DFT results

r2SCAN+rVV10 shifted to the HSE06 gap run on RbAgZnSe2 (space group Cmme) finished: calculated absorption edge offset above Eg = 0.66 eV, direct absorption edge (α = 10 μm⁻¹) = 3.44 eV, direct optical absorption coefficient α at λ = 589 nm = 0.00 per μm, ideal solar cell efficiency for a 0.5 μm thick absorber with direct absorption only = 3.3 %
r2SCAN meta-GGA run on ZrRu2IrB (space group P4/mmm) finished: plasma frequency ωp = 4.10 eV, Fermi-surface rms average of vF = 5.72 ×10⁵ m/s, bulk resistivity × electron mean free path = 17.0 ×10⁻¹⁶ Ω m², min. plasma freq. = 3.68 eV, maximum Drude plasma frequency = 4.29 eV, resistivity × MFP along the best axis = 15.7 ×10⁻¹⁶ Ω m²
r2SCAN meta-GGA run on Y2Zn16Ga (space group R3m) finished: reflection dip wavelength λ_dip = 660 nm, reflectance R(λ_dip) = 60 %
r2SCAN meta-GGA run on YbIn3 (space group Pm-3m) finished: imaginary part of the dielectric constant due to interband transitions at 3 eV = 6.4, imaginary part of the dielectric constant due to interband transitions at 5 eV = 4.9
r2SCAN+rVV10 run on PmH2Br (space group P-3m1) finished: electron effective mass in the ab plane = 0.85 m_e, electron effective mass me* along the c direction = 1.0 m_e
r2SCAN meta-GGA run on CaLaGe (space group P-62m) finished: average Bader volume of Ca = 15.7 Å3, average Bader volume of La = 29.7 Å3, average Bader volume of Ge = 42.0 Å3
r2SCAN meta-GGA run on Tb3FeAlS7 (space group P63) finished: 11 component of the elastic stiffness tensor in Voigt notation = 111 GPa, 12 component of the elastic stiffness tensor in Voigt notation = 44.1 GPa, 13 component of the elastic stiffness tensor in Voigt notation = 47.9 GPa, 33 component of the elastic stiffness tensor in Voigt notation = 109 GPa, 44 component of the elastic stiffness tensor in Voigt notation = 37.4 GPa
r2SCAN meta-GGA run on Fe3ZnN (space group R-3m) finished: formation enthalpy = -0.1 eV/atom
r2SCAN meta-GGA run on Zr3Ta2Ge3 (space group P63/mcm) finished: reflectivity for light of wavelength 450 nm = 49 %, reflectivity for light of wavelength 550 nm = 53 %, reflectivity for light of wavelength 633 nm = 55 %, reflectivity for light of wavelength 650 nm = 55 %
r2SCAN+U run on KCo3Fe(PO4)3 (space group Pnnm) finished: average Bader volume of K = 19.9 Å3, average Bader volume of Co = 10.0 Å3, average Bader volume of Fe = 10.0 Å3, average Bader volume of P = 2.8 Å3, average Bader volume of O = 14.6 Å3
r2SCAN meta-GGA run on Ir5PdAl6 (space group Cmmm) finished: width of the hyperbolic region = 0.00 eV, average interband ε₂ between 800 and 2500 nm = 35
r2SCAN+rVV10 run on TlLuSe2 (space group R-3m) finished: electron effective mass in the ab plane = 1.1 m_e, electron effective mass me* along the c direction = 0.57 m_e